Calculated properties

cubic SrTiO3 in Pm-3m, Au on Sr's site, in the growth that favours it most, with chemical potentials relative to the elements of 0 eV for Au and -6.15 eV for Sr / r²SCAN with HSE06 band edges (remark: not checked against measurements) / formation energy at the VBM for charge state +3 -0.04 eV / formation energy at the VBM for charge state +2 0.37 eV / formation energy at the VBM for charge state +1 1.15 eV / formation energy at the VBM for charge state 0 2.92 eV / formation energy at the VBM for charge state -1 4.32 eV / defect formation energy E^f for a mid-gap Fermi level 2.66 eV
As2Se3 in C2/m, Ag_i center, in the growth that favours it most, with chemical potentials relative to the elements of -0.16 eV for Ag / r²SCAN+rVV10 with HSE06 band edges (remark: a lower state may be missing; the defect may not keep this charge in a larger cell; not checked against measurements) / formation energy at the VBM for charge state +2 0.72 eV
ordered In0.125Al0.875N in Cm, Re_In center, an ordered alloy, with chemical potentials relative to the elements of -0.07 eV for Re and 0 eV for In / r²SCAN with HSE06 band edges (remark: not checked against measurements) / formation energy at the VBM for charge state +2 -2.25 eV / formation energy at the VBM for charge state +1 0.24 eV / formation energy at the VBM for charge state 0 3.53 eV / formation energy at the VBM for charge state -1 7.65 eV / formation energy at the VBM for charge state -2 12.25 eV / defect formation energy E^f for a mid-gap Fermi level 2.28 eV
C40 MoSi2, Pt_i center, in the growth that favours it most, with chemical potentials relative to the elements of -1.04 eV for Pt / r²SCAN with HSE06 band edges (remark: an unsure finite-size correction; a lower state may be missing; the defect may not keep this charge in a larger cell; not checked against measurements) / formation energy at the VBM for charge state -3 6.97 eV / formation energy at the VBM for charge state -4 7.95 eV
2H-MoTe2, K_Mo center, in the growth that favours it most, with chemical potentials relative to the elements of -2.11 eV for K and -0.86 eV for Mo / r²SCAN+rVV10 with HSE06 band edges (remark: not checked against measurements) / formation energy at the VBM for charge state +1 5.21 eV / formation energy at the VBM for charge state 0 5.33 eV / formation energy at the VBM for charge state -1 5.67 eV / formation energy at the VBM for charge state -2 6.41 eV / defect formation energy E^f for a mid-gap Fermi level 5.08 eV
Al7BN8 in Cm, Ti_B center, an ordered alloy, in the growth that favours it most, with chemical potentials relative to the elements of -1.89 eV for Ti and -0.74 eV for B / r²SCAN with HSE06 band edges (remark: the host itself is unstable; the chemical potentials are unsure; not converged with the cell's size; not checked against measurements) / formation energy at the VBM for charge state -2 9.37 eV / formation energy at the VBM for charge state -3 14.64 eV
wurtzite BeO in P63mc, interstitial Ag, in the growth that favours it most, with chemical potentials relative to the elements of 0 eV for Ag / r²SCAN with HSE06 band edges (remark: a lower state may be missing; not checked against measurements) / formation energy at the VBM for charge state +1 6.26 eV / defect formation energy E^f for a mid-gap Fermi level 11.04 eV
Dy2O3 in Ia-3, Na on Dy's site, on the 8a site with 6 O neighbours at a mean 2.28 Å, in the growth that favours it most, with chemical potentials relative to the elements of -1.98 eV for Na and -7.83 eV for Dy / r²SCAN with HSE06 band edges + a polaron self-interaction correction (remark: the guest's 4f shell is frozen; not checked against measurements) / formation energy at the VBM for charge state -1 4.53 eV
stibnite Sb2S3, K_Sb center, on the 4c site with 6 S neighbours at a mean 2.84 Å, in the growth that favours it most, with chemical potentials relative to the elements of -2.85 eV for K and -0.8 eV for Sb / r²SCAN+rVV10 with HSE06 band edges (remark: not checked against measurements) / formation energy at the VBM for charge state 0 1.12 eV / formation energy at the VBM for charge state -2 2.13 eV / defect formation energy E^f for a mid-gap Fermi level 0.30 eV
Si2CN4 in Aea2, Cd_Si center, with chemical potentials relative to the elements of -0.08 eV for Cd and -2.98 eV for Si / r²SCAN with HSE06 band edges + a polaron self-interaction correction (remark: the host itself is unstable; the chemical potentials are unsure; not converged with the cell's size; not checked against measurements) / formation energy at the VBM for charge state -1 5.73 eV
tungstenite (WS2) in P63/mmc, C_W center, in the growth that favours it most, with chemical potentials relative to the elements of 0 eV for C and -2.74 eV for W / r²SCAN+rVV10 with HSE06 band edges (remark: the defect may not keep this charge in a larger cell; an unsure finite-size correction; not checked against measurements) / formation energy at the VBM for charge state -4 11.00 eV
zinc-blende AlP in F-43m, interstitial Pd, in the growth that favours it most, with chemical potentials relative to the elements of -0.74 eV for Pd / r²SCAN with HSE06 band edges (remark: a lower state may be missing; not checked against measurements) / formation energy at the VBM for charge state +2 1.15 eV / formation energy at the VBM for charge state 0 1.53 eV / defect formation energy E^f for a mid-gap Fermi level 1.53 eV
ordered Hf0.5Zr0.5O2 in P-1, Ba_Zr center, an ordered alloy, in the growth that favours it most, with chemical potentials relative to the elements of -5.74 eV for Ba and -9.04 eV for Zr / r²SCAN with HSE06 band edges + a polaron self-interaction correction (remark: not converged with the cell's size; not checked against measurements) / formation energy at the VBM for charge state -1 7.00 eV
ordered In0.25Al0.75As in P-43m, Ge_As center, an ordered alloy, in the growth that favours it most, with chemical potentials relative to the elements of 0 eV for Ge and -0.78 eV for As / r²SCAN with HSE06 band edges (remark: the defect may not keep this charge in a larger cell; not checked against measurements) / formation energy at the VBM for charge state +2 1.86 eV
wurtzite CdS in P63mc, Te on S's site, in the growth that favours it most, with chemical potentials relative to the elements of 0 eV for Te and -0.54 eV for S / r²SCAN+rVV10 with HSE06 band edges (remark: not checked against measurements) / formation energy at the VBM for charge state +2 0.43 eV / formation energy at the VBM for charge state 0 0.25 eV / defect formation energy E^f for a mid-gap Fermi level 0.25 eV
zinc-blende GaP in F-43m, Cr_i center, in the growth that favours it most, with chemical potentials relative to the elements of -0.19 eV for Cr / r²SCAN with HSE06 band edges (remark: a lower state may be missing; the defect may not keep this charge in a larger cell; not checked against measurements) / formation energy at the VBM for charge state -2 8.47 eV
A-La2O3, Ga_La center, in the growth that favours it most, with chemical potentials relative to the elements of -4.15 eV for Ga and -7.53 eV for La / r²SCAN with HSE06 band edges (remark: not checked against measurements) / formation energy at the VBM for charge state +2 -0.63 eV / formation energy at the VBM for charge state 0 1.33 eV / formation energy at the VBM for charge state -1 5.75 eV / formation energy at the VBM for charge state -2 9.34 eV / defect formation energy E^f for a mid-gap Fermi level 1.33 eV
cubic Sc2O3 in Ia-3, interstitial Pd, in the growth that favours it most, with chemical potentials relative to the elements of 0 eV for Pd / r²SCAN with HSE06 band edges (remark: a lower state may be missing; an unsure finite-size correction; not checked against measurements) / formation energy at the VBM for charge state +4 -2.89 eV / formation energy at the VBM for charge state +3 -1.85 eV
MgAl2O4 spinel, K_i center, in the growth that favours it most, with chemical potentials relative to the elements of -0.03 eV for K / r²SCAN with HSE06 band edges + a hydrogenic model with r²SCAN's band mass (remark: a lower state may be missing; not checked against measurements) / formation energy at the VBM for charge state 0 9.18 eV
ordered InAs0.25P0.75 in P-43m, Cr_i center, an ordered alloy, in the growth that favours it most, with chemical potentials relative to the elements of -0.47 eV for Cr / r²SCAN+rVV10 with HSE06 band edges (remark: a lower state may be missing; not checked against measurements) / formation energy at the VBM for charge state +2 0.85 eV / formation energy at the VBM for charge state +1 0.97 eV / defect formation energy E^f for a mid-gap Fermi level 1.54 eV
ordered Ga0.75Al0.25P in P-43m, Li_Al center, an ordered alloy, in the growth that favours it most, with chemical potentials relative to the elements of -1.19 eV for Li and -1.38 eV for Al / r²SCAN with HSE06 band edges (remark: an unsure finite-size correction; not checked against measurements) / formation energy at the VBM for charge state +4 2.35 eV
rock-salt PbSe in Fm-3m, I_Se center, in the growth that favours it most, with chemical potentials relative to the elements of -1.09 eV for I and -1.33 eV for Se / r²SCAN+rVV10 with HSE06 band edges (remark: not checked against measurements) / formation energy at the VBM for charge state +1 -0.29 eV / defect formation energy E^f for a mid-gap Fermi level 0.07 eV
rutile (TiO2), Sr_Ti center, with the pure elements as reservoirs / HSE (remark: a hybrid suits this metal reservoir poorly; not checked against measurements) / formation energy at the VBM for charge state 0 6.41 eV
zinc-blende CdTe, Ir_Cd center, in the growth that favours it most, with chemical potentials relative to the elements of 0 eV for Ir and -0.52 eV for Cd / r²SCAN+rVV10 with HSE06 band edges (remark: the defect may not keep this charge in a larger cell; not checked against measurements) / formation energy at the VBM for charge state -2 6.20 eV
monoclinic Al3N4Y in Cm, Mn incorporated on the Y sublattice, an ordered alloy, in the growth that favours it most, with chemical potentials relative to the elements of -0.43 eV for Mn and -2.89 eV for Y / r²SCAN with HSE06 band edges (remark: the host itself is unstable; the chemical potentials are unsure; not checked against measurements) / formation energy at the VBM for charge state +2 -3.91 eV / formation energy at the VBM for charge state +1 -2.83 eV / formation energy at the VBM for charge state 0 -1.06 eV / formation energy at the VBM for charge state -1 1.36 eV / formation energy at the VBM for charge state -2 5.93 eV / defect formation energy E^f for a mid-gap Fermi level -1.06 eV
ordered In0.75Al0.25As in P-43m, K_i center, an ordered alloy, in the growth that favours it most, with chemical potentials relative to the elements of -0.99 eV for K / r²SCAN+rVV10 with HSE06 band edges + a hydrogenic model with r²SCAN's band mass (remark: a lower state may be missing; not checked against measurements) / formation energy at the VBM for charge state 0 2.41 eV
rhombohedral BaTiO3, La_Ti center, in the growth that favours it most, with chemical potentials relative to the elements of -7.53 eV for La and -8.9 eV for Ti / r²SCAN with HSE06 band edges (remark: not checked against measurements) / formation energy at the VBM for charge state +1 1.73 eV
polar orthorhombic ZrO2, Na_Zr center, with the pure elements as reservoirs / HSE (remark: a hybrid suits this metal reservoir poorly; not checked against measurements) / formation energy at the VBM for charge state +1 9.96 eV
alpha-GeSe in Pnma, interstitial Pd, in the growth that favours it most, with chemical potentials relative to the elements of -0.91 eV for Pd / r²SCAN+rVV10 with HSE06 band edges (remark: a lower state may be missing; not checked against measurements) / formation energy at the VBM for charge state +3 1.11 eV / formation energy at the VBM for charge state +2 0.81 eV / formation energy at the VBM for charge state +1 1.01 eV / formation energy at the VBM for charge state 0 1.35 eV / defect formation energy E^f for a mid-gap Fermi level 1.35 eV
bixbyite In2O3 in Ia-3, Ca on In's site, on the 24d site with 6 O neighbours at a mean 2.19 Å, in the growth that favours it most, with chemical potentials relative to the elements of -5.47 eV for Ca and -2.98 eV for In / r²SCAN with HSE06 band edges (remark: not checked against measurements) / formation energy at the VBM for charge state +1 1.13 eV
BiSbTe3 in P2/m, Zr_Sb center, an ordered alloy, in the growth that favours it most, with chemical potentials relative to the elements of -2.74 eV for Zr and 0 eV for Sb / r²SCAN+rVV10 with HSE06 band edges (remark: an unsure finite-size correction; not checked against measurements) / formation energy at the VBM for charge state +1 0.19 eV / defect formation energy E^f for a mid-gap Fermi level 0.49 eV
1T-HfS2 in P-3m1, Bi_Hf center, in the growth that favours it most, with chemical potentials relative to the elements of -0.9 eV for Bi and -5.1 eV for Hf / r²SCAN+rVV10 with HSE06 band edges (remark: not checked against measurements) / formation energy at the VBM for charge state -1 1.60 eV / defect formation energy E^f for a mid-gap Fermi level 0.67 eV